Simulation summary

Within r²SCAN, a Fe-on-Se substitution (Fe(Se)) in SrSeO3 (space group Pnma) (1/8 substitution) is found to have a net spin moment of the cell of 4 μB and a largest spin moment on one atom of 2.899 μB.
Within TM, a (10-10)-oriented Ba2Pt4InSn surface (space group P-3m1) (8.0 Å thick film) is found to have a work function of 3.48 eV.
A neutral La-on-Zn antisite (La(Zn)) (site 1 of 3) in La2Ag3Zn4In (space group P-4m2) (supercell size: 30 atoms) was studied in HISS, where its density of states within about 0.4 eV of the Fermi level equals 0.533 states/eV per atom.
Within WC, a Cd-on-Pd substitution (Cd(Pd)) (12-fold site) in SrPd3P (space group C2/m) (1/18 substitution) is found to have a density of states within about 0.4 eV of the Fermi level of 0.396 states/eV per atom.
Within GGA-PBEsol, a (001)-oriented YScN2 surface (space group I41/amd) (7.0 Å thick film) is found to have a calculated smallest direct gap of 0.286 eV.
ordered Zr0.5Ti0.5Te0.75SeS0.25 (space group Pm) was studied in rev-vdW-DF2, where its volume equals 25.0 Å³/atom.
Within r²SCAN, a neutral Cd-on-Mg antisite (Cd(Mg)) (next to 1 S and 3 Te) in ordered Mg0.4Cd0.6S0.8Te0.2 (space group R3m) (supercell size: 40 atoms) is found to have a calculated widest gap near the Fermi level of 0.681 eV and a calculated gap between filled and empty levels of 0.681 eV.
Ba2Pt2Ga3Sn (space group P1) was studied in GGA-PBEsol, where its calculated band gap equals 0.00 eV.
Within HSE, the neutral W vacancy (V(W)) in W2Mo2Ir3Pt (space group Pmm2) (pure-element reservoirs, 32-atom supercell) (remark: doubtful: it includes the strain energy of another functional's geometry) is found to have a formation energy of 3.94 eV.
A neutral Mg-on-Co antisite in Mg2CoH5 (space group P4/nmm) (32-atom cell) was studied in r2SCANh (remark: doubtful: the moment doesn't fit the electron count, so bands are partly filled on this k-mesh), where its calculated gap between filled and empty levels equals 0.000 eV, its net spin moment of the cell equals 0.500 μB and its largest spin moment on one atom equals 0.166 μB.
Within r²SCAN, a (100)-oriented FePd2Ni6 surface (space group C2/m) (10.2 Å thick film) is found to have a work function of 4.51 eV.
An Ag-on-Ti substitution (Ag(Ti)) in anatase (TiO2) (1/10 substitution) was studied in HSE, where its calculated gap between filled and empty levels equals 1.645 eV, its net spin moment of the cell equals 1 μB and its largest spin moment on one atom equals 0.377 μB.
a (111)-oriented Nb2Ru6B surface (space group Fm-3m) (13.6 Å thick film) was studied in HSE12, where its work function equals 4.64 eV.
A sheet of LuOBr (space group R-3m) (number of layers: 1) was studied in optB88-vdW, where its mean electron effective mass equals 0.90 m_e.
An Al-on-Ge substitution (Al(Ge)) in LaIr2SnGe (space group P4/nmm) (1/8 substitution) was studied in HSE, where its substitution energy equals -0.14 eV.
Hf2Ni (space group I4/mcm) was studied in r²SCAN, where its formation energy equals -0.32 eV/atom.
Within HSE, the neutral Ba vacancy (V(Ba)) in Ba2Bi2O2Te3 (space group C2/m) (supercell size: 27 atoms) is found to have a calculated widest gap near the Fermi level of 1.676 eV and a calculated gap between filled and empty levels of 0.000 eV.
NbWV2S5Te3 (space group Pm) was studied in rev-vdW-DF2, where its net magnetic moment equals 0.11 μB/atom.
A Se-on-I substitution (Se(I)) (site 1 of 2) in NaTl2BiI6 (space group R3) (1/18 substitution) was studied in r2SCAN+rVV10, where its net spin moment of the cell equals 1 μB and its largest spin moment on one atom equals 0.352 μB.
Within r2SCAN+rVV10, a (100)-oriented CaCo2B2N surface (space group I4/mmm) (6.9 Å thick film) is found to have a surface energy of 2.30 J/m2.
Within r²SCAN, the neutral P vacancy (V(P)) in CuZnP2O7 (space group C2) (supercell size: 33 atoms) is found to have a net spin moment of the cell of 6 μB and a largest spin moment on one atom of 1.406 μB.
Within HSE03, Zr2Nb3MoN6 (space group Amm2) is found to have a calculated band gap of 0.00 eV.
Within BEEF-vdW, Cs4PbGe3Sb4 (space group Cm) is found to have a calculated band gap of 0.23 eV.
Within PET-MAD-S 1.6 (machine-learned potential), Ba2Cu2BiS5 (space group C2/m) is found to have a volume of 23.7 Å³/atom.